We ran DFT-r2SCAN on Cd2Zn3Te5 (I-4m2) (remark: without LO-TO splitting) and found that its highest phonon wavenumber at q = 0 (without LO–TO splitting) is 190 1/cm.

When NbSnS2Se2 (P-6m2) is calculated with r2SCAN+D3(BJ) (remark: without LO-TO splitting), the highest phonon wavenumber at q = 0 (without LO–TO splitting) is 371 1/cm.